Simulation summary

TmMg(111)/CdAs2(100) stack by r²SCAN+rVV10 => d_min (film–substrate) 2.72 Å, dipole potential step across the interface -0.818 eV
Ta2AlC(0001)/CuGaSe2(110) stack by r²SCAN+rVV10 => d_min (film–substrate) 2.54 Å, dipole potential step across the interface 0.912 eV
P-3m1 Sb2Te(0001) on Pbcn BiVO4(010) by r²SCAN+rVV10 => d_min (film–substrate) 3.00 Å, dipole potential step across the interface -0.704 eV
Au(100)/CaS(100) stack by r²SCAN+rVV10 => d_min (film–substrate) 2.69 Å, dipole potential step across the interface 1.74 eV
Fm-3m Al(111) on Fm-3m K2SiF6(111) by r²SCAN+rVV10 => d_min (film–substrate) 3.38 Å, dipole potential step across the interface 0.602 eV
SrF2(111)/SiO2(001) (I-42d) stack by r²SCAN+rVV10 => d_min (film–substrate) 1.62 Å, dipole potential step across the interface -3.47 eV
R-3m Bi(01-12) on R-3m Ca2PI(10-14) by r²SCAN+rVV10 => d_min (film–substrate) 2.80 Å, dipole potential step across the interface 0.727 eV
Cu3Ge(001)/InSe(0001) (P-6m2) stack by r²SCAN+rVV10 => d_min (film–substrate) 2.61 Å, dipole potential step across the interface 0.218 eV
Im-3m Nb(110) on Cmce KO(111), fit 3 by r²SCAN+rVV10 => d_min (film–substrate) 3.50 Å, dipole potential step across the interface 2.60 eV
TaNi2(001)/Te(10-10) stack by r²SCAN+rVV10 => d_min (film–substrate) 2.43 Å, dipole potential step across the interface 0.595 eV
Fddd TiSi2(010) on P212121 BaGeO3(001) by r²SCAN+rVV10 => d_min (film–substrate) 1.83 Å, dipole potential step across the interface 2.55 eV
Nb2Se3(10-1)/NaErS2(0001) stack by r²SCAN+rVV10 => d_min (film–substrate) 2.78 Å, dipole potential step across the interface 1.52 eV